We ran r2SCAN on HSE06 geometries on Rh on Hf's site in monoclinic HfO2 [P21/c] (charge +1, spin 1, about C1 symmetry, nucleus: O with 1 Rh at 2.03 Å and 3 Hf at 2.17 to 2.30 Å, 2.03 Å from the atom with the most spin) (remark: in a test radical the isotropic part was over 25% off the all-electron value) and found that its ¹⁷O isotropic hyperfine coupling constant is -1.87 MHz and its axial component of the ¹⁷O hyperfine tensor, (A∥ − A_iso)/2 is 2.52 MHz.